Calculated properties

| Compound | Symmetry | Functional | Result |
|---|---|---|---|
| Se1 Sn1 | Cmcm | r2SCAN+rVV10 | mean atoms-in-molecules (AIM) basin volume for Sn 31.3 Å³; mean atoms-in-molecules (AIM) basin volume for Se 34.7 Å³ |
| N1 Pt1 Ti3 | Cmcm | r2SCAN | mean atoms-in-molecules (AIM) basin volume for Ti 10.3 Å³; mean atoms-in-molecules (AIM) basin volume for Pt 26.0 Å³; mean atoms-in-molecules (AIM) basin volume for N 11.6 Å³ |
| EuNiIn2 | Cmcm | r2SCAN | mean atoms-in-molecules (AIM) basin volume for Eu 20.8 Å³; mean atoms-in-molecules (AIM) basin volume for Ni 18.0 Å³; mean atoms-in-molecules (AIM) basin volume for In 24.8 Å³ |
| Al1 Ga1 S4 Zn1 | I-4 | r2SCAN | mean atoms-in-molecules (AIM) basin volume for Zn 13.2 Å³; mean atoms-in-molecules (AIM) basin volume for Ga 12.3 Å³; mean atoms-in-molecules (AIM) basin volume for Al 5.3 Å³; mean atoms-in-molecules (AIM) basin volume for S 28.9 Å³ |
| Ge3 Pt4 Sr2 Y1 | P-4m2 | r2SCAN | mean atoms-in-molecules (AIM) basin volume for Sr 18.1 Å³; mean atoms-in-molecules (AIM) basin volume for Y 15.4 Å³; mean atoms-in-molecules (AIM) basin volume for Pt 26.0 Å³; mean atoms-in-molecules (AIM) basin volume for Ge 18.4 Å³ |
| As1 Sb1 Sn4 Te2 | P2/m | r2SCAN+rVV10 | mean atoms-in-molecules (AIM) basin volume for Sn 24.5 Å³; mean atoms-in-molecules (AIM) basin volume for Sb 31.4 Å³; mean atoms-in-molecules (AIM) basin volume for As 27.6 Å³; mean atoms-in-molecules (AIM) basin volume for Te 35.2 Å³ |
| RbBeInCl4 | P21/m | r2SCAN+rVV10 | mean atoms-in-molecules (AIM) basin volume for Rb 26.3 Å³; mean atoms-in-molecules (AIM) basin volume for Be 1.8 Å³; mean atoms-in-molecules (AIM) basin volume for In 32.1 Å³; mean atoms-in-molecules (AIM) basin volume for Cl 32.0 Å³ |
| Cl1 Mo1 O4 Yb1 | P-1 | r2SCAN | mean atoms-in-molecules (AIM) basin volume for Yb 12.6 Å³; mean atoms-in-molecules (AIM) basin volume for Mo 10.7 Å³; mean atoms-in-molecules (AIM) basin volume for O 15.9 Å³; mean atoms-in-molecules (AIM) basin volume for Cl 30.0 Å³ |
| Al1 Ga1 Y1 | C2/m | r2SCAN | mean atoms-in-molecules (AIM) basin volume for Y 16.8 Å³; mean atoms-in-molecules (AIM) basin volume for Ga 27.0 Å³; mean atoms-in-molecules (AIM) basin volume for Al 17.7 Å³ |
| Al1 In3 Pt2 Sc2 | Cm | r2SCAN | mean atoms-in-molecules (AIM) basin volume for Sc 12.4 Å³; mean atoms-in-molecules (AIM) basin volume for Pt 28.8 Å³; mean atoms-in-molecules (AIM) basin volume for In 22.2 Å³; mean atoms-in-molecules (AIM) basin volume for Al 9.0 Å³ |
| Zr3NbFe4 | P4/mmm | r2SCAN | mean atoms-in-molecules (AIM) basin volume for Zr 14.3 Å³; mean atoms-in-molecules (AIM) basin volume for Nb 15.1 Å³; mean atoms-in-molecules (AIM) basin volume for Fe 17.0 Å³ |
| Ba3 P4 Si2 | C2/c | r2SCAN+rVV10 | mean atoms-in-molecules (AIM) basin volume for Ba 28.5 Å³; mean atoms-in-molecules (AIM) basin volume for Si 12.6 Å³; mean atoms-in-molecules (AIM) basin volume for P 35.7 Å³ |